[HSE] monoclinic Ga2O3, N interstitial (N(i)), lowest-energy configuration for each charge state (remark: the supercell may bias an open shell's anisotropy; not checked against measurements): formation energy sensitivity to equibiaxial tensile strain in the (001) plane for the defect with charge 0, ∂E_form/∂ε = -159 meV/%, strain derivative of the defect formation energy under uniaxial tension along [100], charge state 0 = -12 meV/%
[LAK on r²SCAN geometries] a-InGaZnO4 (low density, 5.53 g/cc), In atom (neighbours O at 2.07, 2.12, 2.16, 2.51 and 2.55 Å; nearest metal In at 3.14 Å; 2.01 Å from the defect) with the most spin in its sphere at an O vacancy (charge +1; the missing O was bonded to 3 In; nearest metals In at 1.9 Å, In at 2.0 Å, In at 2.6 Å, Ga at 2.9 Å and In at 3.1 Å) (remark: a learned potential made the glass; this form is never the stable one in HSE06): site-projected s spin magnetisation (PAW sphere) = 0.084 electrons, p component of the local spin magnetization in the PAW sphere = 0.073 electrons, net spin of d character in the atom's projector augmented-wave sphere = 0.003 electrons
[r²SCAN] Cu (space group Fm-3m, cubic), vacancy-mediated Ta diffusion on the Cu sublattice, path: the lowest for long-range travel (remark: a rival form or path lies close; the same calculation in PBEsol missed its lab check): migration volume ΔVm = ∂Em/∂P = -0.4 Å^3, dE_m/dε for in-plane biaxial strain, (111) plane (ε > 0 in tension, min. over orientations) = -32 meV/%, rate of change of the diffusion barrier with equibiaxial tensile strain in the (111) plane, highest value over orientations = 44 meV/%, smallest signed change in migration barrier per unit tensile strain over all orientations, uniaxial stress along [100] = -71 meV/%, max. dE_m/dε over orientations (uniaxial stress ∥ [100], tensile ε > 0) = 37 meV/%
[r²SCAN ΔSCF on r²SCAN+rVV10 geometries] α-cristobalite SiO2(101) with 4.9 Q³ silanols/nm², Ge atom (in GeH2; bonded to 2 H, and to O and Si of the surface) of reacted GeH2 (turned into GeH3O (with OH from the slab, on Si)), surface coverage 0.61 nm⁻² (remark: not checked against measurements; a 3p hole stands in for the 3d one; other products may be lower): Ge 3d5/2 CLS relative to Ge coordinated to 2 H in an isolated GeH2 molecule = -1.16 eV, initial-state contribution to the Ge 3d5/2 core-level shift relative to Ge bonded to 2 H in gas-phase GeH2 = 0.41 eV, core-hole screening part of the Ge 3d5/2 CLS relative to Ge coordinated to 2 H in an isolated GeH2 molecule = -1.57 eV
[DD-r²SCAN] diamond cubic Si, Zn-Fe pair (Zn(Si)–Fe(i)), overall spin moment 4 μB when the defect charge is 0, 3 μB when it is -1 (remark: such barriers missed their lab check, and real ones can be far lower): nonradiative electron capture barrier in the Marcus approximation, charge state 0 before capture = 0.38 eV, hole capture barrier from Marcus theory (initial charge state -1) = 1.19 eV
[ωB97X-D3(BJ)] gaseous HfF4(NHMe2), name: (dimethylamine)tetrafluorohafnium: centre-to-ligand Hf–F distance = 1.929 Å, Hf–N distance = 2.399 Å, minimum bond angle θ(F–Hf–F) = 99 °, largest angle subtended at Hf by two F atoms = 118 °, smallest F–Hf–N bond angle = 80 °, θ_max(F–Hf–N) = 180 °
[one-shot HSE06 on r²SCAN+rVV10 orbitals and geometries] unsupported (010) nanosheet comprising 6 cationic layers of orthorhombic Pca21-ZrO2, top and bottom surfaces each with 2 adsorbed H2O per 27 Å² cell, polar direction c (remark: not checked against measurements; sensitive to the arrangement of H; the k-mesh can miss a band edge): energy from the valence band maximum to the vacuum level (average of both surfaces) = 8.01 eV, E_vac − E_CBM averaged over both faces = 2.27 eV, theoretical band gap Eg (counting any surface states) = 5.74 eV
[r²SCAN] interstitial H in amorphous In-Ga-Zn-O with an In:Ga:Zn atomic ratio of 10:1:1, averaged across sites, EF at the CBM, relative to half the H2 energy (remark: a learned potential made the glass; not checked against measurements): formation energy in charge state +1 = -1.35 eV, formation energy E_f of the -1 charge state (-1 state restricted to the hydride) = 1.53 eV
[ωB97M-V/SMD//B3LYP-D4] solution reaction HF + Si(OH)3(NHSi(OH)3) → Si(OH)3(NH2) + SiF(OH)3 (solvent: water), undissociated species, c = 1 mol/L, pure H2O as implicit solvent only (remark: checked against only a few measurements; the continuum hydrates HF too weakly): change in Gibbs energy on reaction at 25 °C = -75.5 kJ mol⁻¹, ΔE_elec of reaction = -60.1 kJ mol⁻¹
[transition-state theory on optB88-vdW//r²SCAN+rVV10] amorphous WO3 with 4.1 OH per nm² (a model of tungsten's native oxide), carrying the product of O-H* + MoO2Cl2 → O-MoO2Cl* + HCl, reaction MoO2Cl* + H2 → MoHOCl(OH)*, 1.46 nm² supercell, gas pressure 10 Pa (remark: not checked against measurements; one patch of a glass that a learned potential made; the precursor's own reaction is doubtful; with estimated vibrations): log10 of the first-order rate constant for reaction of the adsorbed species, in s⁻¹, at 250 °C = -8.0
[rev-vdW-DF2//r²SCAN+rVV10] SiH3(NMe2) adsorbed on bare AlN(10-10), coverage 1.08 per nm², reacted: split into SiC2H8N (on Al and N) and H (on Al), 1 Si-H bond opened (remark: not checked against measurements; other products may be lower): reactive adsorption energy E_ads vs. gas-phase adsorbate (more negative = stronger binding) = -3.69 eV
[ωB97M-V//ωB97X-D3(BJ)] the gas-phase ligand exchange IrF6 + AlI3 → IrF5I + AlFI2 (remark: not checked against measurements; strong spin-orbit coupling is left out): ΔH_rxn at 298 K = -108.9 kJ mol⁻¹, ΔrG(100 °C, 1 bar) = -124.8 kJ mol⁻¹, ΔrG(200 °C, 1 bar) = -129.2 kJ mol⁻¹, ΔrG(300 °C, 1 bar) = -133.7 kJ mol⁻¹, ΔrG(400 °C, 1 bar) = -138.2 kJ mol⁻¹